DFT results

PBE+D3(BJ) run on BaGe (Cmcm), -2% uniaxial strain along [100] finished: DOS within ~0.2 eV of EF = 0.339 states/eV per atom, average electron speed at the Fermi level = 4.044 10⁵ m/s
PBE run on ordered Ge₂.₅Si₀.₅N₄ (F4̄3m) finished: bulk modulus K = 228 GPa
PBE+D3(BJ) run on ordered In₀.₅Al₀.₅N (Pmn2₁), biaxially strained by -3% in the (001) plane finished: directional harmonic mean hole mass ⟨1/mh*⟩⁻¹ = 0.443 m0
PBEsol run on AgAuS (Fddd), -2.4% biaxial strain in the (001) plane finished: cell volume per atom = 20.1 Å^3/atom
PBEsol run on ordered Mg₀.₇₅Zn₀.₂₅S (P6̄m2) finished: formation energy = -1.20 eV per atom
PBEsol run on Co3 Fe1 Pt4 (P4̄m2), biaxially strained by +1.5% in the (001) plane finished: total magnetic moment per atom = 1.16 μB/atom
rev-vdW-DF2 run on Hf1 Si4 Ta2 Ti1 (Pmm2) (remark: doubtful: the cell isn't fully relaxed) finished: formation energy = -0.33 eV per atom
PBE run on Al1 O3 Sc1 (R3c), +3.6% strain along [112̄0], no Poisson relaxation finished: ⟨dNN⟩ = 1.948 Å, shortest Al–neighbor distance in the first coordination shell = 1.904 Å, maximum distance from Al to its first-shell neighbors = 2.049 Å
PBEsol run on Cu4In3ScO8 (C2/m) finished: formation energy = -1.49 eV per atom
MACE-MPA-0 (machine-learned potential) run on Ga2 In1 O6 Sc1 (R3) finished: elastic constant C44 = 69.91 GPa, νH = 0.319, longitudinal wave velocity of the polycrystalline aggregate = 6.845 km/s, transverse elastic wave velocity in the polycrystal = 3.531 km/s, Debye temperature from elastic constants = 525.1 K
GFN1-xTB (tight binding) run on ordered W₀.₅Mo₀.₅S₂ (Pmma) (remark: doubtful: it relaxed to a cell whose proportions differ from the given one's by over 8%) finished: cell volume per atom = 17.3 Å^3/atom
PBE run on cubic perovskite MgTiO₃ finished: electron effective mass = 0.31 m0